{"compound": "amorphous SiO2 with 4.1×10¹⁴ OH/cm²", "system": "dicarbonyl(methylcyclopentadienyl)(nitrosyl)molybdenum adsorbed, 1.45 nm² supercell", "method": "r²SCAN+rVV10", "remark": "one patch of a glass that a learned potential made; the slab has a lower form", "Δμz of the cell on adsorption, with z along the outward normal and positive meaning positive end outward [e Å]": 0.32, "zero-point energy correction to the adsorption energy [eV]": 0.05, "entropy of adsorption in the harmonic approximation at 250 °C and 1 bar [J/(mol K)]": -217}